First-principles data

Al3GaO6 (R-3, rhombohedral) was studied in HSE06 hybrid DFT (remark: doubtful: it includes the strain energy of another functional's geometry), where its relative energy E_rel (reference: R3 ordering) equals 0.942 meV atom⁻¹.